DFT results

With vdW-DF-cx, we obtain for the (010) surface plane of tantalum(V) oxide (Cmmm, no. 65) (slab thickness = 13.1 Å) a CBM depth below vacuum of 4.71 eV. In the lab, Ta2O5 (phase not stated) shows an electron affinity of 3.3 eV.

With BLYP, we obtain for a sheet of MnAsS3 (remark: not the ground state) a total magnetic moment per atom of 0.40 μB/atom.

With DFT-LDA, we obtain for neutral Li at an interstitial site in NbSi$_{3}$C$_{4}$ (P3m1, no. 156) (32 atoms per supercell) a DOS near E$_{F}$ (about ±0.4 eV) of 0.325 states/eV per atom.

Calculations on the (010) surface plane of α-lead difluoride (Pnma, no. 62) (slab thickness = 5.8 Å) with PBE0@PBE yield a calculated E$_{g}$ (direct) of 6.494 eV. In experiments on bulk PbF2 (cubic, Fm-3m), the band gap is 5.0 eV.